First-principles data

Within HSE06 hybrid DFT, SrBi2O6 (P-31m) (remark: doubtful: it includes the strain energy of another functional's geometry) is found to have a formation energy from the elements of -1.31 eV/atom.